TlI in Cmcm | rev-vdW-DF2 | calculated band gap of a free layer: 2.68 eV